Simulation summary

Task: estimate the DFT (r2SCAN) result for potassium hexafluoroarsenate (KAsF6) (R-3).
Answer: one-dimensional rms displacement of K atoms at 0 K 0.068 Å, one-dimensional rms displacement of As atoms at 0 K 0.043 Å and one-dimensional rms displacement of F atoms at 0 K 0.072 Å

Q: What does DFT (r2SCAN) give for ordered CaSn0.75Ge0.25N2 (R-3m)?
A: The one-dimensional rms displacement of Ca atoms at 0 K is 0.044 Å, the one-dimensional rms displacement of Sn atoms at 0 K is 0.030 Å, the one-dimensional rms displacement of Ge atoms at 0 K is 0.041 Å and the one-dimensional rms displacement of N atoms at 0 K is 0.054 Å.

Q: What does r²SCAN+rVV10 give for BaSe4Tm2 (Pnma)?
A: The one-dimensional rms displacement of Ba atoms at 0 K is 0.039 Å, the one-dimensional rms displacement of Tm atoms at 0 K is 0.035 Å and the one-dimensional rms displacement of Se atoms at 0 K is 0.042 Å.

Q: What does r²SCAN+U give for KZnCrF6 (P-31c)?
A: The one-dimensional rms displacement of K atoms at 0 K is 0.062 Å, the one-dimensional rms displacement of Zn atoms at 0 K is 0.046 Å, the one-dimensional rms displacement of Cr atoms at 0 K is 0.043 Å and the one-dimensional rms displacement of F atoms at 0 K is 0.067 Å.

Q: What does DFT (r2SCAN) give for neodymium tantalate (NdTaO4) (C2/c)?
A: The one-dimensional rms displacement of Nd atoms at 0 K is 0.031 Å, the one-dimensional rms displacement of Ta atoms at 0 K is 0.028 Å and the one-dimensional rms displacement of O atoms at 0 K is 0.055 Å.

Task: estimate the r²SCAN+rVV10 result for ScSbSe3 (P21/m).
Answer: one-dimensional rms displacement of Sc atoms at 0 K 0.048 Å, one-dimensional rms displacement of Sb atoms at 0 K 0.041 Å and one-dimensional rms displacement of Se atoms at 0 K 0.044 Å

Task: estimate the r²SCAN+rVV10 result for cesium bromodiiodide (CsI2Br) (Pnma).
Answer: one-dimensional rms displacement of Cs atoms at 0 K 0.053 Å, one-dimensional rms displacement of I atoms at 0 K 0.051 Å and one-dimensional rms displacement of Br atoms at 0 K 0.058 Å

Task: estimate the DFT (r2SCAN) result for lanthanum fluoride selenide (LaSeF) (P-6m2).
Answer: one-dimensional rms displacement of La atoms at 0 K 0.034 Å, one-dimensional rms displacement of Se atoms at 0 K 0.043 Å and one-dimensional rms displacement of F atoms at 0 K 0.061 Å